DFT results

* HfNiGe (space group Pnma): HSE06 calculated band gap 0.00 eV
* La2InO2 (space group I4/mmm): PBEsol (remark: the magnetic order is undecided) net magnetic moment 0.00 μB per atom
* AgAl3As2Se2 (space group P-4m2): r²SCAN+rVV10 density 4.38 g/cm³, energy above competing phases 28 meV/atom, cohesive energy 3.88 eV/atom
* PbEr2I2(0001) (space group R-3m): r²SCAN+rVV10 (remark: 4f levels left out) semilocal electron affinity 3.85 eV, semilocal ionisation energy 3.96 eV
* MgTiPt2(102) (space group P4/mmm): r²SCAN adsorption energy of whole CH4 in r2SCAN -0.24 eV
* Al2GeSe (space group I-42d), (110) surface: RPBE adsorption energy of H2O by RPBE -0.77 eV
* Nb2BeSi (space group P21/m): r²SCAN formation energy -0.51 eV per atom
* Ca3Ga2P4 (space group C2/c): r²SCAN+rVV10 shear modulus 38 GPa, Young's modulus 95 GPa